HfTiNi2 [No. 11], (010) surface, 5.9 Å slab / LDA (remark: doubtful: it includes the strain energy of another functional's geometry) / surface energy per unit area 2.43 J m-2
GaGe2Bi [I-42d], (110) surface, 6.4 Å film / HSEsol (remark: doubtful) / density of states within about 0.2 eV of the Fermi energy 0.218 states/eV per atom
In2PAs [No. 25], neutral vacancy on the phosphorus sublattice (VP) (site 2 of 3), simulation box of 32 atoms / r2SCAN / average outward displacement of the defect's nearest neighbors -0.215 Å / maximum atomic displacement in the host lattice 0.440 Å
YScAg4 [No. 123], (101) surface, 10.0 Å slab / LDA / E_vac − EF 4.48 eV
ZrRhAs [Pnma] / MS-B86bl (remark: doubtful) / density of states within about 0.4 eV of the Fermi energy 0.280 states/eV per atom
La2NiGaSi2 [No. 44], (010) surface, 4.2 Å slab / HSE06 / calculated bandgap 0.00 eV
Hf2PtS6 [No. 164], neutral vacancy on the hafnium sublattice (VHf), simulation box of 36 atoms / rVV10 (remark: doubtful: the moment doesn't fit the electron count, so bands are partly filled on this k-mesh) / net magnetic moment of the simulation cell (spin only) 1.66 μB / largest atomic spin magnetic moment 0.262 μB
Zr2InN [P63/mmc] / r2SCAN / density of states within about 0.4 eV of the Fermi energy 0.388 states/eV per atom